Calculated properties

Compound, Space group, Case, Method, Remark, Defect formation energy [eV]
defect stannite ZnGa2Se4, I-42m, "neutral Ga interstitial, 35-atom cell, from the pure elements", r2SCAN+D3(BJ), -, 2.9
Ca3Hf2ZrAs6, C2/m, "neutral missing Hf atom (VHf), 36-atom cell, μ_i = μ_i(pure element)", LAK, doubtful: it includes the strain energy of another functional's geometry, 5.8